{"formula": "amorphous Si3N4 with 4.3 NH2 and 4.3 NH per nm²", "case": "reaction N-H* + Ru(tmm)(CO)3 → N-Ru(CO)3(tmm·H)* (Ru(tmm)(CO)3 = tricarbonyl(trimethylenemethane)ruthenium) at a full inhibitor layer of benzotriazole (bound by benzotriazole + NH2* → C6H4N3* + NH3; 3.4 per nm²), less one molecule per cell,, 1.16 nm² cell, gas at 10 Pa", "xc": "transition-state theory on r²SCAN+rVV10", "remark": "not checked against measurements; from a constrained structure, not a true saddle; its edge-sharing tetrahedra may be unusually reactive; one patch of a glass that a learned potential made; the slab has a lower form; the true top may be higher; with estimated vibrations", "log10 of the frequency factor for reaction of the adsorbed molecule in s⁻¹ at 250 °C": 13.2, "log10 of the surface reaction rate constant relative to the adsorbed state, k in s⁻¹, T = 250 °C": -0.3}
{"formula": "clean Mo(110)", "case": "reaction Hf(NMe2)4 → Hf(NMe2)3* + NMe2* (Hf(NMe2)4 = tetrakis(dimethylamido)hafnium) at a full inhibitor layer of ethanol (bound by EtOH → C2H5O* + ½ H2; 5.9 per nm²), 1.54 nm² cell, gas at 10 Pa", "xc": "transition-state theory on r²SCAN+rVV10", "remark": "not checked against measurements; with estimated vibrations", "log10 of the frequency factor for reaction of the adsorbed molecule in s⁻¹ at 250 °C": 9.0, "log10 of the surface reaction rate constant relative to the adsorbed state, k in s⁻¹, T = 250 °C": -18.7}